Simulation summary

* Mg2MnGaN4 [Pmn21]: B3LYP calculated largest eigenvalue gap in the neighborhood of the Fermi level 2.055 eV, calculated HOMO-LUMO energy gap ΔE_HL 2.055 eV, highest spin magnetic moment among all atomic sites 1.782 Bohr magnetons
* Er1 Ni6 Si4 Y1 [P6/mmm]: WC (remark: not the ground state) electronic DOS in a window of about ±0.4 eV centered on the Fermi energy 1.389 states/eV per atom, spin polarization near the Fermi level -54.95 %, highest spin magnetic moment among all atomic sites 2.527 Bohr magnetons
* Al6 Co5 Rh1 [P4/mmm], Zn dopant on an Al site (ZnAl) (site 1 of 3), 1 out of 24: DFT-r2SCAN substitution energy E_sub 1.1 eV
* Ba2SrAg6 [P-31m], neutral Ba vacancy, 27-atom cell, from the pure elements: DFT-r2SCAN formation energy E_f 2.8 eV